Within PBEsol on HSE06 geometries, a N(O) center in cubic In₂O₃ (charge +3, spin 1, about C1 symmetry, nucleus: In with 5 O at 2.09 to 2.19 Å, 2.62 Å from the atom with the most spin) (remark: the isotropic part lacks core polarization) is found to have an isotropic ¹¹⁵In hyperfine coupling a of -18.5 MHz and an axial ¹¹⁵In hyperfine coupling b (A∥ = a + 2b) of 4.61 MHz.

V₂C [Pbcn, no. 60] (r2SCAN-optimized geometry with lattice parameters a < c < b) was studied in LAK, where its mean Fermi velocity equals 2.65 ×10⁵ m/s.

A nearest-neighbor V(O)–F(O) pair in monoclinic HfO₂ [P2₁/c, no. 14] (charge-state-specific ground-state geometry) was studied in DFT-HSE06 (remark: the pair may not be bound; the supercell may bias an open shell's anisotropy; its two charges lie on unlike sites or axes; not checked against measurements), where its transition level above the valence band top at a hydrostatic volume change of -1.5% (+2/+1) equals 3.769 eV, its transition level above the valence band top at a hydrostatic volume change of +1.5% (+2/+1) equals 3.774 eV, its transition level above the valence band top at -2% biaxial strain in the (001) plane (+2/+1) equals 3.848 eV, its transition level above the valence band top at +2% biaxial strain in the (001) plane (+2/+1) equals 3.732 eV, its transition level above the valence band top at -1% strain under uniaxial stress along [100] (+2/+1) equals 3.806 eV and its transition level above the valence band top at +1% strain under uniaxial stress along [100] (+2/+1) equals 3.729 eV.

Within DFT-HSE06, a Ge(Te) center in 2H-MoTe₂ (remark: a lower state may be missing) is found to have an emission width at 300 K (hole capture at charge -1) of 0.35 eV.

A Si atom (in C6H14NSi; bonded to N and 2 C, and to O of the surface) of the adsorbed product of the step O-H* + SiMe3(NC4H8) → O-SiMe2(NC4H8)* + CH4 on am-SiO₂ with a surface OH concentration of 4.1 per nm² (adsorbed at an areal density of 0.69/nm²) was studied in r2SCAN on r2SCAN+rVV10 geometries (remark: one small patch, and a learned potential made the glass; the surface is metastable, as it has a lower form; the product may have lower forms), where its Bader charge of Si (ground state) equals 2.97 e, its Bader charge of Si (with the core hole, counting its charge) equals 2.49 e and its adsorbate's gain of Bader electrons with the core hole (which overstates the charge transfer) equals 0.21.

Within r2SCAN+rVV10, a T-phase (P4mm) KNbO₃ (001) layer between two grounded Ir (001) contacts (17 cation planes thick, ending in KO, fcc Ir strained to fit the film, abrupt single-domain model, planes counted from the interface that the polarization points away from) (remark: not checked against measurements) is found to have an out-of-plane polar cation-anion offset in cation plane 1 of 0.46 Å, an out-of-plane polar cation-anion offset in cation plane 2 of 0.07 Å, an out-of-plane polar cation-anion offset in cation plane 3 of 0.11 Å, an out-of-plane polar cation-anion offset in cation plane 4 of 0.13 Å, an out-of-plane polar cation-anion offset in cation plane 5 of 0.08 Å and an out-of-plane polar cation-anion offset in cation plane 6 of 0.13 Å.

the gas-phase dissociation HfFCl3 → HfFCl2 + Cl was studied in ωB97M-V//ωB97X-D3(BJ) (remark: not checked against measurements), where its bond dissociation energy at 0 K equals 5.26 eV.

gaseous Ru(EtCp)Me (name: (ethylcyclopentadienyl)(methyl)ruthenium) was studied in ωB97M-V without VV10//ωB97X-D3(BJ), where its dipole moment equals 1.38 D.

A Ga atom (with a share of the trapped electrons; neighbours O at 1.88, 1.92 and 2.02 Å; nearest metal Ga at 2.48 Å; 2.39 Å from the defect) at interstitial H (charge -1; as a hydroxyl; nearest metals Ga at 2.4 Å, Ga at 2.4 Å, In at 2.5 Å, In at 2.6 Å and Ga at 3.0 Å) in amorphous In-Ga mixed oxide with a molar In-to-Ga ratio of 1:5 was studied in DFT-r2SCAN (remark: such values missed their lab check; a learned potential made the glass; metals trap two of the electrons, and in HSE06 such forms are almost never as stable as charge +1), where its quadrupole coupling C_Q of ⁷¹Ga equals -23.5 MHz and its field-gradient asymmetry η equals 0.89.

Within LAK + Boltzmann transport with a constant relaxation time, filled skutterudite Os₄LaP₁₂ (r²SCAN geometry) (remark: the same calculation in r2SCAN missed its lab check on Hall coefficients for a constant mean free path) is found to have an ordinary weak-field Hall coefficient at 295 K (negative if electron-like) of 15.6 ×10⁻¹⁰ m³/C.

A Hf(Al) center in AlN (charge-state-specific ground-state geometry) was studied in DFT-r2SCAN (remark: not checked against measurements), where its relaxation volume (charge 0) equals 9.6 Å³, its slope of the formation energy with tensile biaxial strain in the (001) plane (charge 0) equals -199 meV/%, its slope of the formation energy with tensile strain under uniaxial stress along [100] (charge 0, minimum over orientations) equals -76 meV/% and its slope of the formation energy with tensile strain under uniaxial stress along [100] (charge 0, maximum over orientations) equals -61 meV/%.

the gas-phase reaction AlHI2 → AlHI + I was studied in a collision-limit estimate on PBE0-D3(BJ) with Lindemann falloff (remark: not checked against measurements), where its log10 of an upper bound on the rate constant in s⁻¹ (300 °C, in 100 Pa of N2) equals -17.2.

Within RPBE//PBE0-D3(BJ), the gas-phase reaction WBr3 → WBr2 + Br (remark: not checked against measurements; a ground state's spin is unsure) is found to have a reaction enthalpy at 298 K of 346.8 kJ/mol.

Within HSE06 on r2SCAN geometries, an In atom (bonded to 5 O; to 6 O without the defect; 2.76 Å from the defect) at an O vacancy (charge 0; the missing O was bonded to 3 In and 1 Ga; nearest metals In at 1.7 Å, Ga at 1.7 Å, In at 2.6 Å, In at 2.8 Å and In at 3.5 Å) in amorphous In-Ga-Zn oxide (In:Ga:Zn = 3:1:1) (remark: such values missed their lab check, which had only other elements; a learned potential made the glass) is found to have a quadrupole coupling C_Q of ¹¹⁵In of 319 MHz.

Within LAK + Landauer transport, the Σ17 (223)[1-10] symmetric tilt grain boundary in bcc Ta (remark: the same calculation in r2SCAN missed its lab check; may depend on the cell's size) is found to have a specific resistance of 0.644 fΩ m², a mean electron reflection probability of 51.3 % and a Landauer conductance per area of 0.7972 ×10¹⁵ S/m².

Within DFT-r2SCAN, polar orthorhombic (Pca21) Hf0.5Zr0.5O2 with Mg on 3.12% of the cation sites and compensating vacancies on 1.56% of the O sites ((111) film at -3% biaxial strain, one quasi-random Zr16Hf15MgO63 cell, single domain, axis 1 the long one and 3 along the polarization as counted from fluorite) (remark: not checked against measurements) is found to have an elastic constant C11 of 421 GPa, an elastic constant C22 of 415 GPa, an elastic constant C33 of 402 GPa, an elastic constant C23 of 142 GPa, an elastic constant C13 of 140 GPa and an elastic constant C12 of 177 GPa.

gaseous SiHBr2I (name: dibromoiodosilane) was studied in binary-encounter-Bethe (BEB) theory on Hartree-Fock orbitals with an ωB97M-V threshold (remark: not checked against measurements), where its electron-impact ionization rate coefficient (Maxwellian electrons, kT = 2 eV) equals 4.9e-16 m³/s, its electron-impact ionization rate coefficient (Maxwellian electrons, kT = 3 eV) equals 4.1e-15 m³/s, its electron-impact ionization rate coefficient (Maxwellian electrons, kT = 5 eV) equals 2.6e-14 m³/s and its electron-impact ionization rate coefficient (Maxwellian electrons, kT = 10 eV) equals 1.3e-13 m³/s.

a pair of neutral Y and Os atoms in vacuum (lowest state found, E(AB) − E(A) − E(B)) was studied in scalar-relativistic CCSD(T) (remark: not checked against measurements; lacks spin-orbit coupling, which matters here), where its interaction energy (1.8 Å apart) equals -0.545 eV.

Within HSE06 ΔSCF on r2SCAN geometries, a Zn atom (neighbours O at 1.97, 1.98 and 2.17 Å; H at 1.53 Å; nearest metal Zn at 2.83 Å; 1.53 Å from the defect) at interstitial H (charge -1; as H on metal; nearest metals Zn at 1.5 Å, In at 2.0 Å, In at 3.3 Å, Zn at 3.6 Å and In at 3.7 Å) in a-InGaZnO (In:Ga:Zn = 1:1:2) (remark: not checked against measurements; a learned potential made the glass; usually not the lowest form at this charge; includes a lasting rearrangement of the glass; without the cell's charged background, about 0.2 eV higher per unit of positive charge) is found to have a core-level Zn 2p binding-energy shift (relative to its element's mean in the defect-free film) of 0.38 eV.

the reaction SiI3OCH3* → CH3O* + SiI3* on Si-terminated TaSi2(10-12) was studied in harmonic transition-state theory on RPBE//rev-vdW-DF2 (remark: the path may rise further; only an estimate, as no saddle converged; further bonds break past the saddle; the reactant is unbound in this method, so this means little), where its log10 of the forward rate constant in s⁻¹ (200 °C) equals 6.5, its log10 of the forward rate constant in s⁻¹ (300 °C) equals 7.4 and its log10 of the forward rate constant in s⁻¹ (400 °C) equals 8.1.

an overlayer of SiF on Si-terminated NbSi₂(10-12) (1.53 nm² surface supercell) was studied in rev-vdW-DF2 (remark: not checked against measurements; the surface itself rearranges; at best metastable in rev-vdW-DF2; lies above a mixture of thinner and denser layers in rev-vdW-DF2), where its mean formation energy per adsorbate (12.4 per nm², against HF(g), SiH4(g) and H2(g)) equals -1.22 eV.

Within rev-vdW-DF2, Ru(CH3C(CH2)CC(CH2)CH3)(EtCp) adsorbed on Ru(10-11) (remark: this method missed its lab check; some starts fell apart, so it may be short-lived) is found to have a formation energy (against Ru(s), CH4(g) and H2(g)) of 9.91 eV.

the reaction Rh(acac)3* → Rh(CH3C(O)CHC(CH2)O)(acac)2* + H* on Rh(111) precovered with 2.5 CH3 per nm² (1.57 nm² cell, acac: acetylacetonate) was studied in harmonic transition-state theory on rev-vdW-DF2 (remark: this method missed its lab check on clean surfaces' barriers; the search may have missed a lower arrangement of the layer; any barrier to entering the layer is left out; may be too fast, as any rise to the separated fragments isn't counted), where its log10 of the reaction probability per collision from the gas (300 °C, if the layer doesn't block it) equals 0.0.

hexagonal 2H-WSe₂ (P63/mmc) with W sites 4.17% occupied by Ta (6.7×10²⁰ dopants/cm³) (bulk layered material, ordered neutral dopants, lattice constants fixed at pristine r2SCAN+rVV10 values, SOC neglected) was studied in TASK on r2SCAN+rVV10 geometries (remark: the same calculation in HSE06 missed its lab check), where its optical effective mass along c (undoped host with as many holes in rigid bands) equals 1.18 m_e and its optical effective mass perpendicular to c (undoped host with as many holes in rigid bands) equals 0.708 m_e.